Calculated properties

At the rVV10 level, Au substituting for Y in rock-salt YN (Fm-3m) (1 in 16) (remark: doubtful: it includes the strain energy of another functional's geometry) shows a substitution energy of 6.7 eV.
According to DFT-HSE06, a (11-20)-oriented LiBaP surface (P63/mmc, No. 194) (film 6.7 angstroms in thickness) has a mean distance to the nearest neighbour of 2.658 Å, a distance between the film's outermost nuclei of 4.597 Å and a shortest distance between two atoms of 2.331 Å.
At the DFT-r2SCAN level, Pd2CuAs (Fm-3m) shows a lattice constant a of 6.124 Å.
At the DFT-HSE06 level, a neutral copper-on-tellurium antisite (next to 3 Cu and 1 W) in Cu6NbWTe8 (P-4m2, No. 115) (32-atom supercell, referenced to the pure elements) (remark: doubtful: it includes the strain energy of another functional's geometry) shows a formation energy of 2.7 eV.
According to r2SCAN+SOC, a (0001)-oriented La3Y2 surface (R-3m, No. 166) (film 14.6 angstroms in thickness) has a calculated band gap of 0.0 eV.
According to DFT-PBEsol, a neutral cesium vacancy (14-fold site) in ordered CsSrAs0.5Sb0.5 (P4mm, No. 99) (24-atom supercell) (remark: doubtful: the moment doesn't fit the electron count, so bands are partly filled on this k-mesh) has a calculated widest gap near the Fermi level of 1.203 eV and a calculated gap between filled and empty levels of 0.000 eV.
According to DFT-PBEsol, a (11-20)-oriented MgSnCoF6 surface (P312, No. 149) (film 10.6 angstroms in thickness) (remark: doubtful: two programs disagree under PBEsol) has a surface energy of 0.4 J/m².
According to r2SCAN+SOC, AgIn4SbSe8 (R3m, No. 160) has a density of states within about 0.4 eV of the Fermi level of 0.135 states/eV per atom.
At the MACE-MPA-0 (machine-learned potential) level, a (010)-oriented SrY2Ni4Ga2 surface (C2/m, No. 12) (film 4.1 angstroms in thickness) shows a surface energy of 1.1 J/m².
At the DFT-PBEsol level, Pb4Cd3Te3Se4 (Cm, No. 8) shows a mean distance from Te to its 6 nearest neighbours of 3.102 Å.
According to HISS, In substituting for Ge (site 2 of 2) in La5Ge2Sb (Fmmm) (1 in 8) has a density of states within about 0.4 eV of the Fermi level of 0.863 states/eV per atom.
At the r2SCAN+rVV10 level, K2MgSnS4 (I-42m, No. 121) shows a volume of 24 Å³ per atom.
According to r2SCAN+rVV10, H6Cu3NiO6Cl2 (R-3m, No. 166) has a calculated widest gap near the Fermi level of 0.937 eV and a calculated gap between filled and empty levels of 0.937 eV.
According to HSEsol, La3AgO6 (P2/m) has a calculated band gap of 2.5 eV.
According to vdW-DF-C09, RuNiSi (Pnma) has a density of states within about 0.4 eV of the Fermi level of 0.808 states/eV per atom.
According to DFT-PBEsol, a (100)-oriented VMo5 surface (Cmmm, No. 65) (film 6.6 angstroms in thickness) (remark: doubtful) has a density of states within about 0.2 eV of the Fermi level of 1.077 states/eV per atom.
At the mBEEF level, Ta3Mo5 (I4/mmm) shows a density of states within about 0.2 eV of the Fermi level of 0.521 states/eV per atom.
According to DFT-HSE06, a (001)-oriented Rb2TlBr3 surface (Immm, No. 71) (film 7.2 angstroms in thickness) has a calculated smallest direct gap of 4.395 eV.
At the DFT-PBEsol level, a (11-20)-oriented HgAs2 surface (P-3m1, No. 164) (film 11.1 angstroms in thickness) shows a mean distance to the nearest neighbour of 2.611 Å, a distance between the film's outermost nuclei of 9.522 Å and a shortest distance between two atoms of 2.468 Å.
At the N12 level, ordered AgGaTe1.5Se0.5 (Fmm2, No. 42) shows a calculated band gap of 0.0 eV.
According to HISS, In4GeS3 (I4/mmm) (remark: doubtful) has a density of states within about 0.4 eV of the Fermi level of 0.215 states/eV per atom.
At the HISS level, substitutional phosphorus on the antimony site in RbSbF3Br (P-1, No. 2) (1 of 6 replaced) shows a calculated widest gap near the Fermi level of 5.191 eV and a calculated gap between filled and empty levels of 5.191 eV.
According to WC, Y4Rh (I-42d, No. 122) has a density of states within about 0.4 eV of the Fermi level of 1.199 states/eV per atom.
At the PBEsol+DMFT level, Nb substituting for Si in A15 Mo3Si (Pm-3n) (12.5% Nb) shows a largest lasting moment of a d shell in the paramagnet of 0.072 μB and a largest instantaneous moment of a d shell of 1.744 μB.